Simulation summary

free-standing θ-Al$_{2}$O$_{3}$(010) slab (C2/m) with 7 cation layers, indexed with a = 11.8 Å, b = 2.9 Å, c = 5.6 Å, no adsorbates by one-shot HSE06 on r2SCAN+rVV10 orbitals and geometries (remark: not checked against measurements) => energy of the crystal that it was cut from relative to the bulk α (corundum, R-3c) phase 45.1 meV per cation